Simulation summary

Crystal, Symmetry, System, Theory, Remark, Result, expt.
chalcopyrite lithium aluminum telluride, -, -, Boltzmann equation in r2SCAN+rVV10, -, "share of the lattice thermal conductivity that is tunnelling between modes at 300 K by the Boltzmann equation in r2SCAN 1.52 %; ratio of the lattice thermal conductivity in r2SCAN with dispersion forces at 300 K in the best direction to that in the worst 1.35; lattice thermal conductivity in r2SCAN with dispersion forces at 300 K in the worst direction 5.61 W/(m K); mean width of the phonons, as a share of their frequency, in r2SCAN with dispersion forces at 300 K 1.0 %; mean lattice thermal conductivity at 300 K by the Boltzmann equation in r2SCAN 6.26 W/(m K)", -
calcium monophosphide, P-62m, -, DD-r2SCANH, -, computed band gap 1.26 eV, -
C49 hafnium digermanide, -, -, "HSE06, intrinsic part, bands filled at 300 K", -, spin Hall conductivity in HSE06 -659 ħ/e S/cm; spin Hall conductivity in HSE06 with the spin along its own flow 150 ħ/e S/cm, -
AlAuCu4, C2/m, (001) slab, DFT-r2SCAN, -, surface energy 1.60 J/m2, -
Bi6SeO12, R-3, (10-10) surface, DFT-r2SCAN, -, surface energy 0.31 J/m2, -
B20 manganese monogermanide, -, (201) slab, DFT-r2SCAN, -, surface energy 1.04 J/m2, -
CuNb2CS2, P3m1, -, DFT-r2SCAN, -, shear modulus 77 GPa; Young's modulus 199 GPa, -
NbMn, Pm-3m, -, DFT-r2SCAN, -, density 8.64 g/cm³; energy above competing phases 49 meV/atom; cohesive energy 4.81 eV/atom; states at Fermi level 0.30 per eV per atom, -
KS6Ta3, P-62m, (0001) slab, DFT-PBEsol, -, work function 2.26 eV, -
LiSrVF6, P-31c, (10-12) surface, DFT-r2SCAN, perhaps lowered by a distortion, surface energy 0.57 J/m2, -
yttrium heptatantalate, P-6c2, -, "an independent-particle absorption spectrum (r2SCAN, shifted to HSE06's gap)", -, computed height of the onset of absorption above the band gap 0.11 eV; birefringence at 589 nm 0.070; refractive index at 589 nm 2.20, -
ordered Ba0.5Sr0.5TiO3, P4mm, -, r2SCANh, -, formation energy -3.45 eV/atom, -
ordered Mg0.5Hg0.5Se, Pmn21, -, DD-r2SCANH with spin-orbit coupling, -, excess of the least direct gap over the band gap by DD-r2SCANH 0.00 eV, -
BeCuGaSe3, I-42d, temperature: 300, r2SCAN+rVV10, -, lattice thermal conductivity in its best direction at 300 K by the Boltzmann equation in r2SCAN 10.85 W/(m K); mean lattice thermal conductivity with one isotope of each element at 300 K by the Boltzmann equation in r2SCAN 10.28 W/(m K); share of the heat-carrying phonons' scattering that is by four-phonon collisions at 300 K by the Boltzmann equation in r2SCAN 9.8 %; free path beyond which half of the heat is carried at 300 K by the Boltzmann equation in r2SCAN 246.9 nm; lattice thermal conductivity along a at 300 K by the Boltzmann equation in r2SCAN 10.85 W/(m K); lattice thermal conductivity along b at 300 K by the Boltzmann equation in r2SCAN 10.85 W/(m K), -
Y3RuAl3Si2, P-62m, (10-10) surface, DFT-r2SCAN, -, work function 2.97 eV, -
CuSiY, P63/mmc, -, DFT-r2SCAN, -, bulk modulus 101 GPa, -
As3Si3Ti10, P-62m, -, DFT-r2SCAN, -, density 5.26 g/cm³; energy above competing phases 15 meV/atom; cohesive energy 5.23 eV/atom; states at Fermi level 0.67 per eV per atom, -
C2Ga2Mo3Ta, P3m1, -, DFT-r2SCAN, -, formation energy -0.23 eV/atom, -
Br5Ca4P, C2/m, -, DFT-r2SCAN, -, net magnetic moment 0.00 μB/atom, -
hawleyite (cadmium sulfide), -, -, "AMSET without the carriers' screening of phonons (r2SCAN's bands fitted to HSE06's, with spin-orbit coupling)", -, mobility of electrons at 300 K by AMSET 261 cm²/(V s); peak power factor with electrons at 300 K by AMSET 2.1 μW/(cm K²); Seebeck coefficient with 10¹⁹ electrons per cm³ at 300 K by AMSET -103 μV/K; peak figure of merit with electrons at 300 K for an assumed lattice 0.06; mobility of electrons at 300 K by AMSET along the second-best axis 261 cm²/(V s); rate at which polar phonons scatter electrons in the pure crystal at 300 K 34.6 per ps, electron mobility 20 cm²/(V s) (sphalerite)
ruarsite (AsRuS), P21/c, (010) slab, r2SCAN+rVV10, -, surface energy 1.57 J/m2, -
MnO3Zr, R-3, -, DFT-r2SCAN, -, bulk modulus 157 GPa, -
strontium ferrate(VI), I41/a, temperature: 300, Boltzmann equation in the hybrid HSE06, without scattering by spins, mean lattice thermal conductivity at 300 K by the Boltzmann equation in HSE06 1.72 W/(m K); lattice thermal conductivity in its worst direction at 300 K by the Boltzmann equation in HSE06 1.18 W/(m K); ratio of the best direction's lattice thermal conductivity to the worst's at 300 K by the Boltzmann equation in HSE06 1.69, -
BeHgSe2, I-42d, -, DFT-r2SCAN, -, electronic permittivity by r2SCAN 7.88, -
MnS4Sc2, Fd-3m, -, DFT-r2SCAN, -, free path beyond which half of the heat is carried at 300 K by the Boltzmann equation in r2SCAN 120.6 nm; share of the heat-carrying phonons' scattering that is by four-phonon collisions at 300 K by the Boltzmann equation in r2SCAN 6.0 %, -
ordered ScMg0.5Zn1.5, P4/mmm, (001) slab, DFT-r2SCAN, -, surface energy 1.19 J/m2, -
Heusler Co2SnTi, Fm-3m, -, DFT-r2SCAN, -, ratio of the second-greatest to the greatest of the three principal plasma energies 1; share of sunlight that a flat surface absorbs 50 %; transmittance of daylight through a film 200 nm thick 0.00 %; plasmonic quality −ε1/ε2 at 555 nm 0.00; reflectance at 555 nm 61 %; contrast of the reflectance between polarisations at 555 nm 0 points, -
Mg2S3Zn, Cc, -, r2SCAN+rVV10, -, "mean linear thermal expansion at 300 K in the full quasi-harmonic approximation by r2SCAN 5.5 10⁻⁶/K; share of the positive part of the expansion at 300 K that modes with a negative Grüneisen parameter cancel, by r2SCAN 28 %; mismatch between 17 × 10⁻⁶/K and the mean linear thermal expansion at 300 K by r2SCAN with dispersion forces 11.59 10⁻⁶/K", -
CuMnPt6, Fm-3m, -, DFT-r2SCAN, -, density 18.20 g/cm³; cohesive energy 5.46 eV/atom, -
ordered Ga0.2Al0.8Sb, I-4, "temperature: 300, mass of: Ga, mass: 27.0", "Boltzmann equation in r2SCAN, with Ga's mass set to 27", -, "mean lattice thermal conductivity at 300 K by the Boltzmann equation in r2SCAN, with one element's mass changed 50.95 W/(m K); lattice thermal conductivity in its best direction at 300 K by the Boltzmann equation in r2SCAN, with one element's mass changed 51.38 W/(m K); lattice thermal conductivity in its worst direction at 300 K by the Boltzmann equation in r2SCAN, with one element's mass changed 50.08 W/(m K); ratio of the best direction's lattice thermal conductivity to the worst's at 300 K by the Boltzmann equation in r2SCAN, with one element's mass changed 1.03; mean lattice thermal conductivity with one isotope of each element at 300 K by the Boltzmann equation in r2SCAN, with one element's mass changed 52.98 W/(m K); mean width of the phonons, as a share of their frequency, at 300 K by the Boltzmann equation in r2SCAN, with one element's mass changed 0.19 %", -
Sc2Nb3Ge3, Amm2, -, DFT-r2SCAN, -, "London penetration depth without defects in r2SCAN, with any correction for spin-orbit coupling 116 nm; coherence length without defects in r2SCAN, with any correction for spin-orbit coupling 1428 nm; product of λ and the phonons' mean square energy in r2SCAN, with any correction for spin-orbit coupling 180 meV²; logarithmic mean energy of the phonons that couple 19.2 meV", -
SrAlO(BO3), Cccm, -, DFT-r2SCAN, -, net magnetic moment 0.00 μB/atom, -